Calculated properties

[r²SCAN-D4//PBE0-D3(BJ)] gas-phase reaction InBr3(CO) → InBr3 + CO (remark: this method missed its lab check): reaction enthalpy for bond cleavage at 298 K = 29.6 kJ mol⁻¹
[RPBE//rev-vdW-DF2] CCHCCHCHCHCO* → CHCHCHCCHC* + CO* on Rh(111): forward activation barrier from the adsorbed reactant = 0.54 eV
[RPBE] Ni-decorated (10-12)[1-210] symmetric tilt grain boundary in hcp Ru, boundary loaded with 1.46 solute atoms per nm² (remark: the same calculation in r2SCAN missed its lab check): energy change on moving the solute from its most stable bulk Ru site to the most stable segregation site (negative if bound) = -0.48 eV
[HSE06] InGaZnO4 [P2/m], N on O's site next to N on O's site, with its cations ordered, in its lowest form at each charge (remark: the spin is unsure; the supercell may bias an open shell's anisotropy; not checked against measurements): minimum eigenvalue of the elastic dipole tensor P(q = +2), electron chemical potential at the VBM (positive for a defect that expands the host) = 6.4 eV, elastic dipole P_mid (intermediate eigenvalue, positive for outward expansion of the crystal), charge +2, E_F = VBM = 12.1 eV, largest elastic dipole eigenvalue at charge +2, Fermi energy at the valence-band maximum (positive if the lattice expands) = 20.3 eV
[LAK] La-for-Zr substitution in a monoclinic ZrO2(010) stack with TiN(001) electrodes on both sides, d = 2.7 Å from the electrode's outermost plane, interface 1, 1 N + 6 O coordination, 9.2×10¹³ cm^-2 (remark: one site in one model): electron transfer to the electrode from the defect (QTAIM/Bader), number of electrons = -0.46, lanthanum Bader charge = 2.19 e
[RPBE] MgO [Fm-3m], under (111)[-1-12] shear, all other stress components relaxed (remark: past the first instability in r2SCAN): τ_true(γ = 17.5%) = 11.3 GPa, τ_true(γ = 21%) = 12.0 GPa, τ_true(γ = 24.5%) = 12.3 GPa, τ_true(γ = 28%) = 12.3 GPa, τ_true(γ = 31.5%) = 11.9 GPa
[ωB97X-D3(BJ)] gaseous IrH(CO), name: carbonylhydridoiridium: harmonic frequency 1 of 6 (lowest to highest) = 406 cm⁻¹, harmonic frequency 2 of 6 (lowest to highest) = 465 cm⁻¹, harmonic frequency 3 of 6 (lowest to highest) = 616 cm⁻¹, harmonic frequency 4 of 6 (lowest to highest) = 850 cm⁻¹, harmonic frequency 5 of 6 (lowest to highest) = 2108 cm⁻¹, harmonic frequency 6 of 6 (lowest to highest) = 2439 cm⁻¹
[B2GP-PLYP-D3(BJ)//ωB97X-D3(BJ)] the gas-phase dissociation MoCl3(NEt2) → MoCl3 + NEt2 (remark: not checked against measurements): energy required to break the bond at T = 0 K = 3.17 eV
[HSE06-D3(BJ)//r²SCAN+rVV10] AlN(0001), with three F for every four top Al atoms, etch step *AlF + *N + HF(g) + H2O(g) → *AlF-F + *N-H + H2O(g) (HF splitting its H-F bond over AlF and N, with H2O as the proton's relay), site with one N initially coordinated to four Al (1.91, 1.93, 1.94, 1.95 Å), 1.00 nm² surface cell (remark: one edge is a state of the slab's back; other bonds change too; the polar slab has an unscreened field; the saddle covers only a later part of the step): theoretical E_g of the thin slab at the TS, surface states included = 3.87 eV
[scalar-relativistic r²SCAN] isolated neutral Nb–Ba atom pair, lowest-energy state found, classical scattering from the repulsive branch, Ba incident on Nb at rest, as a function of laboratory energy (remark: not checked against measurements): elastic stopping cross section at 248 eV = 669 eV Å², elastic stopping cross section at 743 eV = 1280 eV Å², elastic stopping cross section at 2478 eV = 2320 eV Å², elastic stopping cross section at 7434 eV = 3750 eV Å²
[r²SCAN+rVV10 + transition-state theory with a kT/h prefactor] interfacial Ge dangling bond (Si₂Ge back-bonds) at SiO2 on unstrained Si0.25Ge0.75(001), 1.4 Å into the Si0.25Ge0.75 from interface 1, total charge 0, reaction: Ge• + H2O → Ge-OH + H (remark: one path at one site in one model; the released atom ends up bonded, not free; not checked against measurements): common logarithm of the forward rate coefficient in s⁻¹, with zero-point correction, at 125 °C = -2.8, common logarithm of the forward rate coefficient in s⁻¹, with zero-point correction, at 400 °C = 3.9, zero-point-corrected log10 of the reverse reaction rate in s⁻¹ at 125 °C = 2.1, zero-point-corrected log10 of the reverse reaction rate in s⁻¹ at 400 °C = 6.8
[PBE0-D3(BJ)//ωB97X-D3(BJ)] gas-phase dissociation SnCl(OMe) → SnCl + OCH3 (remark: not checked against measurements): energy required to break the bond at T = 0 K = 3.27 eV